Simulation summary

| formula | symmetry | case | method | remark | result |
|---|---|---|---|---|---|
| rhombohedral WZnF6 | #148 | neutral tungsten monovacancy, calculated in a cell of 32 atoms | LDA+U | - | near-Fermi-level density of states (DOS, window half-width ≈ 0.4 eV) 0.667 states/eV per atom |
| monoclinic Au2Ba4AsP | #10 | copper incorporated on the gold sublattice (site 1 of 2), 1 out of 8 | HSE06 | - | calculated largest eigenvalue gap in the neighborhood of the Fermi level 1.196 eV; calculated ε(lowest unoccupied) − ε(highest occupied) 1.196 eV |
| tetragonal HfSe | #109 | - | HSE06 | - | calculated energy band gap 0.2 eV |
| hexagonal Rh6CaBaGe4 | #191 | - | LDA | doubtful | near-Fermi-level density of states (DOS, window half-width ≈ 0.4 eV) 0.428 states/eV per atom |